Compound & System & Functional & Remark & Result \\
\hline
free-standing ZrO2 slab (parent phase: polar orthorhombic Pca21, orientation: (011), cation layers: 8) & polar axis along c, 3 O replaced by NH on each surface per 38 Å² cell & r²SCAN on r²SCAN+rVV10 geometries & not checked against measurements; includes the effect of the field from its faces' net charge; it may have no barrier to the lower form; rough, as the bare film leaves this phase; only metastable & total-energy change per substitution of NH for O on the bare film, with uptake of NH3 and release of H2O (negative when energetically favoured) 1.318 eV \\
vacuum-separated Hf0.5Zr0.5O2 (112) slab containing 8 cation planes and constructed from the tetragonal structure (space group P42/nmc) & orientation referred to a 3.6 Å × 3.6 Å × 5.2 Å cell, cation planes alternately Hf and Zr, 2 surface O per 37 Å² on each face replaced with 2 F apiece & LDA on r²SCAN+rVV10 geometries & not checked against measurements; rough, as the bare film leaves this phase & formation energy of the F-substituted slab from the clean slab and HF with loss of H2O, per O replaced by 2 F (negative if favourable) -2.420 eV \\
free-standing HfO2 slab (parent phase: polar orthorhombic Pca21, orientation: (011), cation layers: 8) & polar axis along c, 1 H2O adsorbed on each surface and 1 H⁺ transferred from the positive to the negative surface per 37 Å² cell & r²SCAN+rVV10 & not checked against measurements; rough, as the bare film leaves this phase & E_ads(H2O) per cell vs. the bare slab (negative = favourable) -3.262 eV \\